Within HSEsol, the tetragonal Hf5N4 (101) surface (No. 87) (11.5 Å thick film) is found to have a work function φ of 3.23 eV.
the trigonal WTi2O6 (10-10) surface (No. 162) (17.2 Å thick film) was studied in PBEsol (remark: doubtful), where its work function φ equals 3.45 eV.
Within HSE06, a (001)-cut slab of BaRhIn2 (~8 Å thick, outermost In replaced by Mg) is found to have a work function φ of 3.29 eV.
Within r²SCAN+SOC, the tetragonal AuAgIn (110) surface (No. 107) (15.2 Å thick film) is found to have a work function φ of 4.50 eV.